With ωB97M-V//ωB97X-D3(BJ), we obtain for the gas-phase ligand exchange Ru(C2H5)Cp(CO)2 + SiH2Cl2 → RuHCp(CO)2 + SiHCl2CH2CH3 (remark: not checked against measurements; part of the path wasn't followed, so the barrier may be higher) an activation enthalpy at 298 K relative to the separated reactants on the singlet surface of 169.0 kJ mol⁻¹.
With CCSD(T)//ωB97X-D3(BJ), we obtain for the gas-phase dissociative electron attachment e⁻ + HSCH2CH2SH → HSCH2CH2S⁻ + H (parent molecule: 1,2-ethanedithiol) (remark: not checked against measurements) a thermodynamic threshold (T = 0 K) of 1.35 eV.
With DFT-r2SCAN, we obtain for C$_{Al}$ in corundum (Al$_{2}$O$_{3}$) (ground-state structure at each charge state q) (remark: not checked against measurements) a min eig(P$_{ij}$), elastic dipole tensor, q = +1, E$_{F}$ − E$_{VBM}$ = 0 (positive for expansion) of -2.9 eV, an intermediate principal value of the elastic dipole tensor (positive = expansive) for charge state +1, Fermi level at the VBM of -2.9 eV and a maximum principal elastic dipole, charge +1, E$_{F}$ − E$_{VBM}$ = 0 (positive for expansion) of 15.4 eV.
Calculations on a threefold-coordinated N with a dangling bond (bonded to three Ga) near the Al$_{2}$SiO$_{5}$/GaN(0001) interface (1.1 Å into the GaN from interface 2, the N face, (000-1), of GaN against Al2SiO5, total charge 0, reaction: among the atoms of N• + H2, a step that breaks N-H and forms N-H) with DFT-r2SCAN (remark: one path at one site in one model; not checked against measurements) yield an energy difference between final and initial states, E$_{f}$ − E$_{i}$ of 0.00 eV.
Calculations on SiMe3(NHSiMe3) adsorbed on bare Cu(111) (molecular adsorption, coverage 0.67 nm⁻²) with vdW-DF2 (remark: the same calculation in r2SCAN+rVV10 missed its lab check) yield an E$_{ad}$ (negative values indicate attraction to the surface) of -0.56 eV.
Calculations on the initial uptake of Mo(CO)6 with no inhibitor on Si(100)-(2×1), with one OH and one H on each dimer, and every OH on the same side of the row versus amorphous SiO2 with 4.1 OH per nm² (precursor at 10 Pa) with transition-state theory on HSE06-D3(BJ)//r2SCAN+rVV10 (no better than guessing on published processes) (remark: r2SCAN+rVV10 missed its lab check on sticking probabilities; first steps on ideal surfaces, not a film's selectivity; one patch of a glass that a learned potential made; the slab has a lower form; this approach missed its lab check on selectivity) yield a log10 of the uptake rate on hydroxylated Si over that on SiO2 (150 °C) of -6.1, a log10 of the uptake rate on hydroxylated Si over that on SiO2 (250 °C) of -4.9 and a log10 of the uptake rate on hydroxylated Si over that on SiO2 (350 °C) of -4.1.
Calculations on hexagonal SiC (4H, P6₃mc) containing 7.6×10²⁰ Ga atoms/cm³ in place of 1.56% of the Si atoms (r2SCAN cell dimensions of the dopant-free crystal, periodic neutral dopants, h site 4-fold coordinated by C, local point group 3m, spin-orbit effects excluded) with LAK on r2SCAN geometries (remark: not checked against measurements; another form is close in energy, and other methods may prefer it) yield a rigid-band E$_{V}$ − E$_{F}$ of the undoped host at the same hole density of 0.137 eV and a D(E$_{F}$) for rigid bands of the pure host at matched hole density of 8.4e+21 per eV per cm³.
Calculations on the gas-phase dissociation PhPO3H2⁺ → C6H6O2P (SMILES O=[P](O)c1ccccc1) + OH⁺ (parent molecule: phenylphosphonic acid) with ωB97M-V//ωB97X-D3(BJ) (remark: not checked against measurements) yield an E$_{diss}$ at 0 K of 8.84 eV.